DFT results

(101) face of alpha-cristobalite SiO₂ carrying 4.9 hydroxyls per square nanometre as single silanols, C atom (in C9H21O3Ti; bonded to 3 H and C; one of 6 alike) of the adsorbed product of the step O-SiMe3* + Ti(OiPr)4 → O-Ti(OiPr)3* + SiMe3(OiPr) (earlier: SiMe3(NMe2) binds at O-H and loses NMe2 as HNMe2), adsorbate coverage of 0.61 per nm² by r²SCAN on r²SCAN+rVV10 geometries (remark: the product may have lower forms) => ground-state partial charge on C from Bader analysis -0.01 e, final-state Bader charge of C, including the core-hole charge -1.12 e, ΔN_Bader of the adsorbate (core-hole state minus ground state, overestimates charge transfer) 0.06, initial-state C 1s CLS range over like atoms (max − min) 0.35 eV
clean Pt(111), C atom (bonded to H and 2 C, and to Pt of the surface) of intact adsorbed acetylacetone (enol), adsorbate coverage of 0.94 per nm² by r²SCAN on r²SCAN+rVV10 geometries => ground-state partial charge on C from Bader analysis 0.01 e, final-state Bader charge of C, including the core-hole charge -1.11 e, ΔN_Bader of the adsorbate (core-hole state minus ground state, overestimates charge transfer) 0.81